Calculated properties

With HISS, we obtain for Cl added to a threefold-coordinated Si atom (bonded to three C) near the interface of SiO2 with the polar surfaces of 4H-SiC (model 3) (0.7 Å into the 4H-SiC from interface 1, the Si face, (0001), of 4H-SiC against SiO2) (remark: one site in one model; shallow levels aren't counted; a lower structure may be missing; its depth differs with its charge) a stable charge state across the 4H-SiC band gap of 0.00 e.